clean W(110) vs. amorphous SiO2 with 4.1 OH/nm², initial uptake of isopropoxodimethylaluminium after the inhibitor aniline (100 Pa; a full layer wherever it stays), precursor partial pressure 10 Pa; transition-state theory on r²SCAN+rVV10 (no better than guessing on published processes) (remark: this method missed its lab check on sticking probabilities; first steps on ideal surfaces, not a film's selectivity; one patch of a glass that a learned potential made; the limits are for a further step that takes 1 s or no time; the reference surface relaxed to a lower form; the slab has a lower form; this approach missed its lab check on selectivity; uptake on SiO2 may be too high; uptake on W(110) is rough); minimum log10 ratio of the uptake rate on W(110) to that on SiO2 at 250 °C -1.8; minimum log10 ratio of the uptake rate on W(110) to that on SiO2 at 350 °C -4.7; upper limit of the common logarithm of the uptake rate on W(110) divided by that on SiO2, 250 °C 0.0; upper limit of the common logarithm of the uptake rate on W(110) divided by that on SiO2, 350 °C 0.0